Computed values

compound, symmetry, method, remark, result
LiBa3RuNb4O15, Pmc21, r²SCAN, the magnetic order is undecided, highest magnetic moment on any atom 0.61 Bohr magnetons; saturation magnetic polarisation Js 0.04 T; absolute spin polarisation at the Fermi level 99 %; energy gain of the FM state over the most stable alternative spin configuration 0.0 meV per magnetic atom
FeMoF6, P4122, r2SCAN+U, -, computed band gap 1.38 eV
Li₃WO₄(OH), #1, r²SCAN, -, formation enthalpy -2.19 eV/atom
BiPtS₃, #62, r2SCAN+rVV10, -, volume per atom 20.6 A^3/atom